Calculated properties

compound & space group & theory & remark & transverse acoustic velocity v$_{T}$ in polycrystalline form [km/s] & Debye temperature from elastic constants [K] \\
\hline
Ir$_{2}$Sb$_{2}$SeS & No. 4 & PET-OMAD-S (machine-learned potential) & - & 2.824 & 349.8 \\
Mg3HfZr2Ni3 & Amm2 & SevenNet-0 (machine-learned potential) & doubtful: it relaxed to a cell whose proportions differ from the given one's by over 8% & 1.536 & 200.4 \\
Pd$_{2}$AgAuZn & No. 63 & PET-OMAD-S (machine-learned potential) & - & 1.951 & 264.7 \\
LaYCu$_{2}$Hf$_{4}$N$_{8}$ & No. 38 & PET-OMAD-S (machine-learned potential) & - & 3.322 & 479.2 \\